Simulation summary

monoclinic NaTiCl<sub>4</sub> in P2<sub>1</sub>/c | r2SCAN+rVV10 (remark: the magnetic order is undecided) | maximum local magnetic moment 0.81 μB | μ_0M_s 0.08 T | FM stabilisation energy against the most favourable competing order 0.0 meV per magnetic atom
tetragonal CrO6RuSr2 in I4/m | r2SCAN+U | maximum local magnetic moment 2.25 μB | μ_0M_s 0.00 T | FM stabilisation energy against the most favourable competing order -236 meV per magnetic atom
hexagonal Co<sub>2</sub>BeB<sub>3</sub> in P6/mmm | DFT (r2SCAN) | maximum local magnetic moment 0.81 μB | μ_0M_s 0.39 T | unsigned degree of spin polarisation at E<sub>F</sub> 36 % | FM stabilisation energy against the most favourable competing order 20 meV per magnetic atom
rhombohedral CoFe<sub>4</sub>GaO<sub>8</sub> in R3m | r2SCAN+U | maximum local magnetic moment 3.97 μB | μ_0M_s 1.24 T | FM stabilisation energy against the most favourable competing order -62 meV per magnetic atom